When Al2AsSb (P3m1) (at 1 GPa) is calculated with SCAN, the volume is 25.6 Å3/atom.